Simulation summary

Task: estimate the r²SCAN result for Fe10BeZn (space group P4/mmm).
Answer: calculated density 7.59 g cm⁻³, E_compound − E_competing phases 37 meV per atom, atomisation energy per atom 4.32 eV atom⁻¹ and Fermi-level density of states 0.53 per eV per atom